compound  symmetry  functional  calculated E_g [eV]
KBa3Si5B7O24  P3  DFT (r2SCAN)  4.61